Computed values

[TASK] interstitial-type O defect near the boundary of non-crystalline HfO2 on non-crystalline InGaZnO4, interface 1, 0.0 Å deep in a-HfO2, charge +2 bonded to 2 O, charge -2 bonded to 1 Ga + 1 Hf + 1 Zn (remark: one site in one model; one charge is only metastable; the glass itself may hold the carrier; its depth differs with its charge; the same calculation in HSE06 missed its lab check): (+2/+1) charge transition level above the a-InGaZnO4 VBM = -0.56 eV
[rev-vdW-DF2] reaction SiO* → O* + Si* on Si-terminated Mo3Si(110) precovered with 11.8 O per nm², supercell area of 1.35 nm² (remark: the layer has a lower arrangement that the search missed; the barrier may be too high, as the path starts above the reactants' lowest state; the saddle has no imaginary mode on a rigid slab; the surface itself rearranges; the layer rearranges into a higher form than its reference, and a lower one may exist): O-Si bond length in the transition state (breaking bond) = 2.41 Å, net Bader charge of the adsorbate at the transition state = -1.36 e, ΔE_ZPE‡ for the forward reaction = -0.03 eV
[r2SCAN+rVV10] van der Waals bilayer of monolayer H-MoTe2 on polar monolayer CuGaP2Se6, √3×√3 on 1×1 cells, rotated by 30°, the polar layer strained to fit, the polar layer's dipole away from H-MoTe2, which lies on its side without the Cu (remark: not checked against measurements; the polarity is only the starting one, as the polar layer doesn't keep both): interlayer E_bind = 20.13 meV Å⁻², interlayer gap Δz between the interfacial atomic planes = 3.450 Å, V(top vacuum) − V(bottom vacuum) = -0.071 V, electron transfer from the polar layer to H-MoTe2 = 1.30 ×10¹² cm⁻²
[r2SCAN] cubic Cu2O (dicopper oxide) (#224), nearest-neighbor H_i–Cl_O pair, charge -2, C1 symmetry, local vibrational mode: the highest of 3, mainly a stretch of Cu-H (remark: the structure may be metastable in r2SCAN): change in harmonic wavenumber upon deuteration at the defect's H site = -466.3 cm^-1, harmonic H/D frequency ratio with the defect's H replaced by D = 1.406